Calculated properties

HSE run on K2S2O5 (P21/m) finished: computed energy gap = 4.8 eV
HSE run on NaTlO (R3m) finished: computed smallest direct band-gap energy Eg,dir = 2.64 eV
r²SCAN run on BiSnSbO6 (P312) finished: computed smallest direct band-gap energy Eg,dir = 3.17 eV
r2SCAN+D4 run on trigonal CdGa2Ge2Te2Cl2 (P-3m1, no. 164) finished: formation energy = -0.7 eV/atom
r²SCAN run on Ba3SrPt2 (P-3m1) finished: average volume per atom = 44 Å^3/atom
r2SCAN with independent particles and HSE06's gap, at long wavelengths run on cubic Ca3AsCl3 (Pm-3m, no. 221) finished: long-wavelength birefringence in the independent-particle approximation = 0.000, static refractive index in the independent-particle approximation = 2.02
r2SCAN, for the best-conducting or the mean polarisation run on hexagonal Ca2PdSiC6 (P-6m2, no. 187) finished: lowest plasmon energy ħω_p (highest-conductivity or averaged polarization) = 19.29 eV
r2SCAN+rVV10 run on Li2HgSeI2 (Cmc21) finished: static k value = 8